Calculated properties

compound	symmetry	system	theory	remark	surface energy γ [J/m²]
Hf3Cu	P4/mmm	(110) surface, 11.0 Å film	HSE06	doubtful: it includes the strain energy of another functional's geometry	1.87